DFT results

Formula; Symmetry; Method; Remark; ω_max(Γ) [cm^-1]
Mo₂W; Fd3̄m; SevenNet-l3i5 (machine-learned potential); without LO-TO splitting; 310